Simulation summary

DFT (PBE) predicts that SnInSr (P63mc, hexagonal) has a mean atomic volume of 33.1 A^3/atom.